First-principles data

We ran rev-vdW-DF2 on scission of chemisorbed Nb(CH<sub>2</sub>) into adsorbed Nb and adsorbed CH<sub>2</sub> on Si-terminated NbSi<sub>2</sub>(10-12) and found that its transition-state Nb–C bond length for the bond being broken is 2.88 Å, its magnitude of the imaginary frequency at the transition state in the rigid-slab approximation is 82 cm^-1, its total net Bader charge of the adsorbed species in the TS geometry is -0.42 e and its zero-point energy contribution to the forward activation barrier is -0.03 eV.